First-principles data

crystal & space group & case & functional & shear modulus G [GPa] & E [GPa] \\
\hline
LuNd$_{4}$Li$_{5}$Se$_{2}$S$_{8}$ & No. 2 & - & r2SCAN & 24 & 62 \\
Gd2Au2Sn & P42/mnm & - & r2SCAN & 33 & 87 \\
IrYSb & No. 62 & - & r2SCAN & 51 & 136 \\
NbO & P63/mmc & - & PBE & 108.7 & 286 \\
CrGe & No. 198 & - & r2SCAN & 70.6 & 161 \\
NaZn4As3 & R3m & - & r2SCAN & 23 & 61 \\
MoCuRbS$_{4}$ & No. 82 & - & r2SCAN & 11 & 28 \\
WRe2Rh2 & R-3m & no spin & r2SCAN & 142 & 373 \\
PbTlRbS$_{2}$ & No. 11 & - & r2SCAN+rVV10 & 13 & 33 \\
CoTi$_{2}$B$_{2}$ & No. 127 & - & r2SCAN & 157 & 377 \\
Ba$_{3}$BO$_{3}$As & No. 194 & - & r2SCAN+rVV10 & 31 & 77 \\
Be$_{2}$Mn & No. 194 & - & r2SCAN & 152 & 304 \\
Nb$_{2}$ZrSi$_{6}$ & No. 21 & - & PBE & 127 & 301 \\
VMoNi4 & Pmmm & - & r2SCAN & 97 & 257 \\
orthorhombic K$_2$ZnO$_2$ & Ibam & - & r2SCAN & 15 & 40 \\
Si$_{4}$BiAs$_{5}$ & No. 164 & - & r2SCAN+rVV10 & 23 & 56 \\
Be$_{5}$CuLi & No. 187 & - & r2SCAN & 112.4 & 249 \\
K2BaSnTe4 & I-42m & - & r2SCAN+rVV10 & 6 & 16 \\
AlVB$_{2}$O$_{6}$ & No. 148 & - & r2SCAN+U & 123 & 310 \\
V$_{2}$Rb$_{2}$O$_{5}$ & No. 12 & - & r2SCAN+rVV10 & 37 & 93 \\
ScSiB & No. 194 & without spin polarization & r2SCAN & 115 & 273 \\
CuGa5S4 & I-4 & - & r2SCAN & 35 & 89 \\
B2 TcTi & - & - & r2SCAN & 73 & 196 \\
Mo$_{3}$Ti$_{3}$Si$_{2}$B & No. 189 & - & r2SCAN & 106 & 271 \\